α-cristobalite SiO2(101) with 4.9 single silanols per nm², HfCl4 adsorbed, 1.63 nm² cell by r2SCAN+rVV10 → shortest distance from the molecule's Hf to the surface's O 2.27 Å, shortest distance from the molecule's Cl to the surface's H 2.17 Å, elongation of the molecule's most stretched Hf-Cl bond on adsorption 5 %, net Bader charge of the adsorbed molecule -0.02 e
amorphous TiO2 with 4.1 OH per nm², trichloro(cyclopentadienyl)hafnium adsorbed, 1.46 nm² cell by r2SCAN+rVV10 (remark: one patch of a glass that a learned potential made) → shortest distance from the molecule's Hf to the surface's O 2.20 Å, shortest distance from the molecule's Cl to the surface's Ti 2.54 Å, elongation of the molecule's most stretched Hf-Cl bond on adsorption 15 %, net Bader charge of the adsorbed molecule -0.02 e
amorphous WO3 with 4.1 OH/nm² (model of the native oxide on W), tetrakis(ethylmethylamido)hafnium adsorbed, 1.46 nm² cell by r2SCAN+rVV10 (remark: one patch of a glass that a learned potential made) → shortest distance from the molecule's Hf to the surface's O 2.20 Å, shortest distance from the molecule's N to the surface's W 2.16 Å, elongation of the molecule's most stretched Hf-N bond on adsorption 14 %, net Bader charge of the adsorbed molecule 0.36 e
(2×2)-O/Ru(0001) with 1/4 ML of O at hcp sites, tetrakis(ethylmethylamido)hafnium adsorbed, 1.01 nm² cell by r2SCAN+rVV10 (remark: crowded by its periodic images) → shortest distance from the molecule's Hf to the surface's O 2.14 Å, shortest distance from the molecule's Hf to the surface's Ru 2.90 Å, shortest distance from the molecule's N to the surface's Ru 2.29 Å, elongation of the molecule's most stretched Hf-N bond on adsorption 18 %, net Bader charge of the adsorbed molecule 0.32 e
hydroxylated hexagonal La2O3(0001) (10.0 OH/nm²), HfCl4 adsorbed, 1.20 nm² cell by r2SCAN+rVV10 (remark: includes a rearrangement of the surface; the slab has a lower form; the surface has many forms, and lower ones may exist) → shortest distance from the molecule's Hf to the surface's O 1.97 Å, shortest distance from the molecule's Cl to the surface's La 3.15 Å, shortest distance from the molecule's Cl to the surface's H 2.24 Å, elongation of the molecule's most stretched Hf-Cl bond on adsorption 11 %, net Bader charge of the adsorbed molecule -0.33 e
Mo(110), with half a layer of O in threefold hollows (2×1), HfCl4 adsorbed, 1.12 nm² cell by r2SCAN+rVV10 → shortest distance from the molecule's Hf to the surface's O 2.16 Å, shortest distance from the molecule's Cl to the surface's Mo 2.61 Å, elongation of the molecule's most stretched Hf-Cl bond on adsorption 12 %, net Bader charge of the adsorbed molecule 0.05 e
amorphous MoO3, OH coverage 4.1 nm⁻² (native MoOx model), tetrakis(dimethylamido)hafnium adsorbed, 1.46 nm² cell by r2SCAN+rVV10 (remark: an electron probably moves on adsorption; one patch of a glass that a learned potential made) → shortest distance from the molecule's Hf to the surface's O 2.19 Å, elongation of the molecule's most stretched Hf-N bond on adsorption 6 %, net Bader charge of the adsorbed molecule 0.98 e